First-principles data

TASK run on an O vacancy with 2 N in place of 2 O beside it near the interface of orthorhombic Hf0.5Zr0.5O2(100) on amorphous SiO2, 0.3 Å into the orthorhombic Hf0.5Zr0.5O2 from interface 1 (remark: one site in one model; shallow levels aren't counted; the defect moves or rebonds away from this site; includes a wider rearrangement of the stack; a more oxidized form may be more stable) finished: most stable charge state for EF at the valence band maximum of orthorhombic Hf0.5Zr0.5O2 = 6 e, q_stable at EF = E_CBM of orthorhombic Hf0.5Zr0.5O2 = -2 e
HSE06 run on O vacancy with added H near the amorphous Al2O3/amorphous In3GaZn2O8 interface, 1.3 Å into the amorphous Al2O3 from interface 1 (remark: one site in one model; the defect moves or rebonds away from this site; a lower state of another sort isn't counted; a lower structure may be missing; the passivant doesn't stay bonded at the defect; includes a wider rearrangement of the stack; not checked against measurements) finished: H binding energy relative to interstitial H 5.8 Å into a-Al2O3, positive if bound, EF at the VBM of a-In3GaZn2O8 = 0.67 eV, EB, positive when bound, relative to interstitial H 5.8 Å deep in amorphous Al2O3, EF = E_CBM of amorphous In3GaZn2O8 = 0.67 eV
r2SCAN run on P_Ru at the RuAl(110)/α-quartz SiO2(0001) coincidence interface with O-terminated SiO2, one solute atom per 1.26 nm², matched at 10:6 surface cells, rotated by 0°, SiO2 strained by 1.1% and -1% (remark: not checked against measurements; an idealized interface, with no sites tried inside the SiO2; the partner has distorted; may not be fully relaxed; the host has moments that may be an artifact; the interface was relaxed in a higher electronic state) finished: E_seg at the most stable segregation site, relative to a substitutional site in bulk RuAl (negative if bound) = -3.43 eV
optB88-vdW//rev-vdW-DF2 run on reaction Ru(EtCp)2* → Ru(EtCp)* + (EtCp)* on Ru(0001) precovered with 7.5 CO per nm², 1.59 nm² cell (remark: the same calculation in rev-vdW-DF2 missed its lab check on clean surfaces' barriers; the clean surface's value is doubtful; DFT didn't follow the whole path) finished: ΔETS relative to the clean surface (gas-phase reference for both) = -0.73 eV
r2SCAN run on Cu impurity in the Σ5 (001) twist GB of fcc Al, most stable site, one solute atom per 0.80 nm² finished: nearest Al neighbour distance from the Cu solute = 2.53 Å, Voronoi polyhedral volume of the Cu solute atom = 14.5 Å^3
RPBE//rev-vdW-DF2 run on adsorbed RuH(PF3) on the mixed Ru/Si-terminated (110) surface of CsCl-type RuSi with a precoverage of 12.3 Si atoms per nm², 0.97 nm² cell (remark: the same calculation in rev-vdW-DF2 missed its lab check on clean surfaces; the surface itself rearranges) finished: formation energy referenced to solid Ru and gas-phase HF, PH3 and H2 = -2.41 eV, ΔE_ads relative to the clean surface (positive = weaker adsorption) = -1.31 eV
HSE06 run on oxygen interstitial (O_i) in the vicinity of the SiO2–4H-SiC(11-20) interface, 0.6 Å into the amorphous SiO2 from interface 1, bonded to 2 Si at charge +2, bonded to 2 Si at charge -2 (remark: one site in one model; the defect moves or rebonds away from this site) finished: net spin moment, q = +1 = 1 μ_B, length of the shortest bond formed by the O atom, with Si, charge state +1 = 1.619 Å, IAO-based partial atomic charge on O at total charge +1 = -0.88 e, largest atomic Hirshfeld spin population, on C, charge state +1 = 0.53 μ_B
r2SCAN on r2SCAN+rVV10 geometries run on Si0.5Ge0.5(100) surface with OH bound to the Si atom and H to the Ge atom of each dimer, on alternating sides of the row, surface O atom (bonded to H, and to Si of the adsorbate; accepting an H bond from O; 1.4 Å above the adsorbate-free surface's top heavy atom) beside reacted Si2H6 (split into SiH3 (on Si) and H4OSi (with OH from the slab, with no bond to the surface)), coverage 0.82 per nm² (remark: one random arrangement of the alloy; other products may be lower) finished: initial-state Bader charge of O (no core hole) = -1.45 e, Q_Bader of O (final state, incl. core-hole charge) = -0.89 e